DFT results

At the DFT-HSE06 level, the Y_La defect in rhombohedral LAO (remark: this charge state isn't settled) shows a distance from the Y atom to its nearest neighbour, O (charge +2) of 2.31 Å, a displacement of the Y atom from the lattice site (charge +2) of 0.33 Å, a distance from the Y atom to its nearest neighbour, O (charge 0) of 2.36 Å and a displacement of the Y atom from the lattice site (charge 0) of 0.06 Å.